Simulation summary

1. ordered MgSi0.5Ge0.5Sb2 (I-4, No. 82): DFT (PBEsol) mean electron effective mass 0.35 electron masses
2. RbMg4Sb3 (P4/mmm, No. 123): WC mean electron effective mass 0.34 electron masses
3. YScBi2O8 (P2): DFT-LDA mean electron effective mass 0.36 electron masses
4. Mg4MnSe2Te3 (Imm2, No. 44): HISS (remark: not the ground state) mean electron effective mass 0.20 electron masses